First-principles data

Task: estimate the PBEsol ΔSCF on r²SCAN+rVV10 geometries result for an O atom (in C7H12NOZr; bonded to H and Zr; accepting 2 H bonds from O) of the adsorbed product of the step O-Zr(C5H5)(NMe2)2* + H2O → O-Zr(C5H5)(NMe2)(OH)* + HNMe2 (earlier: ZrCp(NMe2)3 binds at O-H and loses NMe2 as HNMe2) on (0001) face of hexagonal-phase La<sub>2</sub>O<sub>3</sub> after hydroxylation, with OH at an areal density of 10.0 nm⁻² (coverage = 0.83/nm2) (remark: its lab check passed, but had no case like this; one of several forms of this termination; the surface is metastable, as it has a lower form; the substrate's O line converged slowly; the product may have lower forms; a little less sure, as it converged slowly).
Answer: E<sub>B</sub>(O 1s) − E<sub>B</sub>(substrate O 1s) 2.28 eV

Task: estimate the PBEsol ΔSCF on r²SCAN+rVV10 geometries result for an O atom (bonded to C, and to Si of the surface) of intact adsorbed acetylacetone (enol) on clean 4H-SiC(11-20) surface (coverage = 0.93/nm2) (remark: not checked against measurements; at best metastable, as a reacted form is lower).
Answer: O 1s core-electron binding energy (CEBE) shift referenced to O attached to C in an isolated Hacac molecule -0.69 eV

Task: estimate the r²SCAN ΔSCF result for an O atom (of a hydroxyl; neighbours Ga at 1.93 Å (which has 5 O), Zn at 1.98 Å (4 O), Zn at 2.31 Å (5 O); H at 0.972 Å; 0.97 Å from the defect) at interstitial H (charge -1; as a hydroxyl; nearest metals Zn at 2.4 Å, Ga at 2.4 Å, Zn at 2.4 Å, Zn at 2.6 Å and Ga at 3.2 Å) in amorphous Ga-Zn mixed oxide with a molar Ga-to-Zn ratio of 1:1 (remark: a learned potential made the glass; metals trap two of the electrons; includes a lasting rearrangement of the glass; without the cell's charged background, about 0.2 eV higher per unit of positive charge).
Answer: O 1s core-level binding energy shift relative to the O average in the defect-free film 1.65 eV

Q: What does r²SCAN ΔSCF give for an O atom (neighbours Ga at 1.94 Å (which has 3 O), Zn at 2.01 Å (4 O), Ga at 2.03 Å (4 O), Ga at 2.05 Å (5 O); 2.3 Å from the defect) at an O vacancy (charge 0; the missing O was bonded to 3 Ga; nearest metals Ga at 1.5 Å, Ga at 1.6 Å, Ga at 2.1 Å, Ga at 3.6 Å and Ga at 3.7 Å) in amorphous Ga-Zn mixed oxide with a molar Ga-to-Zn ratio of 5:1 (remark: not checked against measurements; a learned potential made the glass)?
A: The O 1s core-level binding energy shift relative to the O average in the defect-free film is -0.07 eV.

Q: What does HSE06 ΔSCF give for an O atom (bonded to 1 P at 1.65 Å and 1 Si at 1.67 Å with an angle of 158°; bonded to the added P; 0.1 Å into the Si from the interface) at a Si dangling bond (backed by two Si and one O) with P in place of the Si (charge 0; 0.5 Å into the Si from the interface) in a stack of Al<sub>2</sub>O<sub>3</sub> layer on the (001) surface of silicon (remark: atoms' shifts narrowly missed their lab check; one small model of the interface; includes this model's interface dipole)?
A: The O 1s core-electron binding energy shift (ΔCEBE), zeroed at the interior average of the amorphous Al<sub>2</sub>O<sub>3</sub> film without the defect is -0.32 eV.

Q: What does HSE06 ΔSCF give for an O atom (bonded to 2 Si at 1.61 to 1.64 Å with an angle of 134°; 3.1 Å from the defect's centre; 0.3 Å into the amorphous SiO2 from the interface) at a Si dangling bond (backed by three O) with added OH (charge 0; 2.6 Å into the amorphous SiO2 from the interface) in a stack of SiO2 on Si(001) (remark: atoms' shifts narrowly missed their lab check; one small model of the interface)?
A: The O 1s core-electron binding energy shift (ΔCEBE), zeroed at the interior average of the amorphous SiO<sub>2</sub> film without the defect is -0.83 eV.

Q: What does HSE06 ΔSCF on r²SCAN geometries give for an O atom (neighbours Zn at 1.97 Å (which has 4 O), Zn at 2.00 Å (3 O), Zn at 2.06 Å (4 O), Zn at 2.16 Å (4 O); 1.76 Å from the defect) at an O vacancy holding one H (charge -1; as H on metal; the missing O was bonded to 1 Ga and 3 Zn; nearest metals Ga at 1.7 Å, Zn at 1.8 Å, Zn at 2.3 Å, Zn at 2.6 Å and Zn at 3.1 Å) in amorphous Ga-Zn mixed oxide with a molar Ga-to-Zn ratio of 1:5 (remark: not checked against measurements; a learned potential made the glass; it may ionize in a larger cell; metals trap two of the electrons, and in HSE06 such forms are almost never as stable as charge +1; without the cell's charged background, about 0.2 eV higher per unit of positive charge)?
A: The O 1s core-level binding energy shift relative to the O average in the defect-free film is -0.93 eV.

Task: estimate the r²SCAN ΔSCF result for an O atom (of a hydroxyl; neighbours Ga at 1.84 Å (which has 5 O), Zn at 1.93 Å (4 O); H at 0.993 Å; 0.99 Å from the defect) at interstitial H (charge +1; as a hydroxyl; nearest metals Zn at 2.5 Å, Ga at 2.5 Å, Ga at 2.6 Å, Zn at 2.6 Å and Ga at 2.7 Å) in amorphous InGaZnO_x (In/Ga/Zn molar ratio 1/4/1) (remark: a learned potential made the glass; without the cell's charged background, about 0.2 eV higher per unit of positive charge).
Answer: O 1s core-level binding energy shift relative to the O average in the defect-free film 0.80 eV

Q: What does HSE06 ΔSCF on r²SCAN+rVV10 geometries give for an O atom (in CHCuO2; bonded to C and Cu; one of 2 alike) of the adsorbed product of the step O-Cu(hfac)* + HCOOH → O-Cu(O2CH)* + Hhfac (earlier: Cu(hfac)2 binds at O-H and loses hfac as Hhfac) on hydroxylated α-cristobalite SiO<sub>2</sub>(101) (single silanols, 4.9 OH/nm²) (coverage = 0.61/nm2) (remark: not checked against measurements; the product may have lower forms)?
A: The chemical shift ΔE<sub>b</sub> of the oxygen 1s binding energy relative to oxygen bonded to carbon in HCOOH vapour is -1.01 eV.

Q: What does HSE06 ΔSCF on r²SCAN geometries give for a random atom in amorphous Ga-Zn mixed oxide with a molar Ga-to-Zn ratio of 2:1 (pristine structure) (remark: not checked against measurements; a learned potential made the glass)?
A: The average O 1s binding energy of the 4 sites bonded to 1 Ga and 3 Zn minus the average for O in the defect-free film is 0.03 eV, the ΔE<sub>B</sub>(Zn 2p) relative to the Zn average in the defect-free film (mean of 16 sites) is -0.06 eV, the shift in Zn 2p core-electron binding energy (ΔCEBE) from the Zn average of the film without defects, minimum of 16 sites is -0.31 eV, the maximum ΔE<sub>B</sub>(Zn 2p) over 16 sites, referenced to the mean for Zn in the defect-free film is 0.45 eV and the 1σ width of the Zn 2p core-level shift (CLS) distribution for 16 sites is 0.21 eV.

Task: estimate the LAK ΔSCF on r²SCAN geometries result for an O atom (neighbours In at 2.13 Å (which has 5 O), In at 2.16 Å (5 O), In at 2.18 Å (6 O), In at 2.28 Å (5 O); 2.53 Å from the defect) at an O vacancy holding one H (charge +1; as H on metal; the missing O was bonded to 4 In; nearest metals In at 2.0 Å, In at 2.1 Å, In at 2.2 Å, In at 2.9 Å and In at 3.5 Å) in amorphous In2O3 (remark: not checked against measurements; a learned potential made the glass; without the cell's charged background, about 0.2 eV higher per unit of positive charge).
Answer: O 1s core-level binding energy shift relative to the O average in the defect-free film 0.32 eV

Q: What does PBEsol ΔSCF on r²SCAN+rVV10 geometries give for an O atom (bonded to O, and to Ti of the surface; one of 2 alike) of intact adsorbed O2 on (111) surface of TiN with a full NH overlayer where the next nitrogen layer would lie (coverage = 1.08/nm2) (remark: not checked against measurements; an idealized termination; a bond of the surface opens)?
A: The XPS chemical shift of O 1s vs. O bonded to 2 H in H<sub>2</sub>O(g) (adsorbate-free surface work function added) is -6.23 eV.